Computed values

formula, space group, system, functional, result
palladium silicide Pd2Si, Fm-3m, "biaxially strained by +1.5% in the (001) plane, cell otherwise fixed", DFT (PBEsol), average nearest-neighbor distance 2.475 Å; smallest first-neighbour distance of palladium 2.475 Å; longest Pd bond length in the first coordination shell 2.475 Å
siderite (FeCO3), -, "biaxially strained by +2% in the (11-20) plane, cell otherwise fixed", DFT (PBEsol), average nearest-neighbor distance 1.460 Å; smallest first-neighbour distance of carbon 1.294 Å; longest C bond length in the first coordination shell 1.295 Å
Ti2NbN3, C2/m, +2.4% shear strain between [010] and [100], DFT-LDA, average nearest-neighbor distance 2.089 Å; smallest first-neighbour distance of nitrogen 2.060 Å; longest N bond length in the first coordination shell 2.164 Å
Na2Re2AsP, P4mm, "biaxially strained by +3% in the (001) plane, cell otherwise fixed", DFT (PBE), average nearest-neighbor distance 2.677 Å; smallest first-neighbour distance of arsenic 2.558 Å; longest As bond length in the first coordination shell 2.558 Å
SbSc3O6, R3, on the lattice of SbIn3O6, DFT (PBEsol), average nearest-neighbor distance 2.111 Å; mean distance d_avg of the 6 nearest atoms from the Sc site 2.175 Å
Fe3CoPt3Ni5, Pmmm, +1.5% shear strain between [001] and [100], DFT (PBEsol), average nearest-neighbor distance 2.497 Å; smallest first-neighbour distance of platinum 2.543 Å; longest Pt bond length in the first coordination shell 2.687 Å
intermetallic FeCo7, P4/mmm, shear strain of +1.12% between the [110] and [001] directions, DFT (PBE), average nearest-neighbor distance 2.463 Å; smallest first-neighbour distance of cobalt 2.450 Å; longest Co bond length in the first coordination shell 2.573 Å
InGaNAs, R3m, "biaxially strained by -3% in the (0001) plane, cell otherwise fixed", DFT (PBE), average nearest-neighbor distance 2.124 Å; smallest first-neighbour distance of arsenic 2.370 Å; longest As bond length in the first coordination shell 2.630 Å
Ti2Sn2S7Se, P3m1, "[1-100] axis strained by +2.4%, remaining dimensions unchanged", PBE+D3(BJ), average nearest-neighbor distance 2.498 Å; smallest first-neighbour distance of titanium 2.404 Å; longest Ti bond length in the first coordination shell 2.663 Å
hafnium tungsten titanium nitride Hf3WTi2N6, C2/m, lattice fixed to that of Hf3ZrTi2N6, DFT (r2SCAN), average nearest-neighbor distance 2.185 Å; mean distance d_avg of the 6 nearest atoms from the W site 2.268 Å
Pb3Ti2O7, I4/mmm, on the lattice of Pb3Zr2O7, DFT (PBEsol), average nearest-neighbor distance 2.161 Å; mean distance d_avg of the 6 nearest atoms from the Ti site 2.024 Å
calcium strontium titanium oxide CaSrTi2O6, Amm2, lattice fixed to that of CaSrZr2O6, DFT (PBEsol), average nearest-neighbor distance 1.988 Å; mean distance d_avg of the 6 nearest atoms from the Ti site 2.087 Å